First-principles data

Calculations on tetragonal MgBe3H8 [No. 81] with hybrid DFT (HSE06) yield a theoretical minimum direct energy gap of 6.75 eV. With DFT (r2SCAN), we obtain for monoclinic CuWO3F2 [No. 11] an E_f of -2.1 eV atom⁻¹.